Computed values

| Compound | System | Method | Remark | Result |
|---|---|---|---|---|
| isolated neutral Al–Hg atom pair | lowest electronic state found | scalar-relativistic r2SCAN | - | energy of the highest occupied orbital at an internuclear distance of 0.25 Å -3.71 eV; energy of the highest occupied orbital at an internuclear distance of 0.3 Å -4.81 eV; energy of the highest occupied orbital at an internuclear distance of 0.35 Å -5.79 eV; energy of the highest occupied orbital at an internuclear distance of 0.4 Å -5.72 eV; energy of the highest occupied orbital at an internuclear distance of 0.45 Å -6.26 eV; energy of the highest occupied orbital at an internuclear distance of 0.5 Å -6.67 eV |
| CHCH2CHC(ads) → CCH2CHC(ads) + H(ads) on the Ru(0001) surface | - | r2SCAN+rVV10//rev-vdW-DF2 | not checked against measurements | surface reaction energy ΔE, each adsorbate in its own cell -0.51 eV |
| silicon | interstitial Ir atom (Ir(i)), charge 0, spin 1/2, about Cs symmetry, nucleus: Si with 4 Si at 2.33 to 2.52 Å and 1 Ir at 2.44 Å, 3.96 Å from the atom with the most spin, mean of 2 alike | DFT-HSE06 | the isotropic part lacks core polarization | ²⁹Si HFC A_xx (principal value of smallest magnitude) 2.03 MHz; intermediate-magnitude principal value of the ²⁹Si hyperfine tensor 9.76 MHz; ²⁹Si principal hyperfine coupling constant of largest magnitude 10.5 MHz |
| tetragonal strontium titanate | substitutional F impurity at the O site (F(O)), charge +1, on the O site with 2 Ti at 1.96 Å and 4 Sr at 2.67 to 2.85 Å | DFT-r2SCAN | such values missed their lab check, which had only other elements | average change in titanium 2p binding energy from its perfect-crystal value for 2 atoms 2.1 Å from the defect center (initial-state approximation) -0.11 eV; average change in strontium 3d binding energy from its perfect-crystal value for 2 atoms 2.7 Å from the defect center (initial-state approximation) 0.08 eV; average change in strontium 3d binding energy from its perfect-crystal value for 2 atoms 2.9 Å from the defect center (initial-state approximation) -0.01 eV |
| the gas-phase dissociative electron attachment e⁻ + C2F5 → CF3⁻ + CF2 | parent molecule: pentafluoroethyl radical | ωB97M-V//ωB97X-D3(BJ) | not checked against measurements | thermochemical threshold E_th(0 K) 0.54 eV |
| single O atom adsorbed on an a-Al2O3 slab bearing 7.2 OH per square nanometre | coverage 0.90 per nm², reacted: O2H (with OH from the surface, on Al) | r2SCAN+rVV10 | not checked against measurements; one small patch, and a learned potential made the glass; the surface is metastable, as it has a lower form; other products may be lower | energy of reactive adsorption from the gas phase, negative for exothermic adsorption -1.89 eV |
| amorphous Si2N2O with 1.7 NH2, 3.4 OH and 3.4 NH per nm² | reaction N-H* + SiH3Me → N-SiH2Me* + H2 (SiH3Me = methylsilane), 1.18 nm² cell, gas at 10 Pa | transition-state theory on optB88-vdW//r2SCAN+rVV10 | r2SCAN+rVV10 missed its lab check on sticking probabilities; its edge-sharing tetrahedra may be unusually reactive; one patch of a glass that a learned potential made; the slab has a lower form; with estimated vibrations | log10 of the first-order rate constant for reaction of the adsorbed species, in s⁻¹, at 250 °C -3.1 |
| bare W(110) | reaction Hf(NMe2)4 → C8H23HfN4* + H* (by C-H scission; Hf(NMe2)4 = tetrakis(dimethylamido)hafnium) at a full inhibitor layer of HCOOH (bound by HCOOH → CHO2* + ½ H2; 7.4 per nm²), 1.48 nm² cell | r2SCAN+rVV10 | the inhibitors move aside, over an unknown barrier | C–H distance of the forming or breaking bond in the activated complex 1.42 Å; H–W distance of the forming or breaking bond in the activated complex 2.00 Å; C–W distance of the forming or breaking bond in the activated complex 3.34 Å |
| perfect crystal of bcc Mo | pulled normal to (114) at 0 K with the lateral lattice held and no shear, in its smallest cell, which allows no slip, tension positive | DFT-PBEsol | - | normal stress σ_n (ε = 0%) -0.2 GPa; normal stress σ_n (ε = 3%) 12.6 GPa; normal stress σ_n (ε = 6%) 22.7 GPa; normal stress σ_n (ε = 9%) 30.3 GPa; normal stress σ_n (ε = 12%) 35.9 GPa; normal stress σ_n (ε = 15%) 39.5 GPa |
| zirconium-terminated P6/mmm Zr4Al3(10-10) with an atomically flat, uncontaminated surface | cut with its top layer 0.79 Å above the next (Al) layer, primitive surface cell | PBEsol + Boltzmann transport | the same calculation in r2SCAN missed its lab check on pure metals | diffuse scattering fraction 1 - p (0 for specular scattering) 0.161; one surface's contribution to (ρ − ρ_0)d in a thick film, averaged over all current directions 4.05 μΩ cm nm; Δρ·d per surface, thick-film limit, I ∥ [0001] 0.88 μΩ cm nm; Δρ·d per surface, thick-film limit, I ∥ [1-210] 7.22 μΩ cm nm; fraction of drift momentum lost in electron scattering, 1 - p, before relaxation (0 if specular) 0.149; thickness-normalized surface resistivity contribution, Δρ·t per surface, thick film, hypothetical perfectly diffuse surface 25.08 μΩ cm nm |
| gaseous HfCl3(OSiH3) | name: trichloro(siloxo)hafnium | ωB97M-V without VV10//ωB97X-D3(BJ) | - | μ 1.90 D |
| a-InGaZnO (In:Ga:Zn = 10:1:1) | In atom (bonded to 4 O; to 6 O without the defect; 2.49 Å from the defect) at interstitial H (charge -1; as a hydroxyl; nearest metals In at 2.4 Å, In at 2.5 Å, In at 2.6 Å, In at 2.7 Å and In at 2.9 Å) | DFT-r2SCAN | such values missed their lab check, which had only other elements; a learned potential made the glass; the structure isn't a minimum in HSE06; it may ionize in a larger cell; metals trap two of the electrons, and in HSE06 such forms are almost never as stable as charge +1; includes a lasting rearrangement of the glass | ¹¹⁵In nuclear quadrupole coupling constant (C_Q) 117 MHz; electric field gradient asymmetry parameter 0.85 |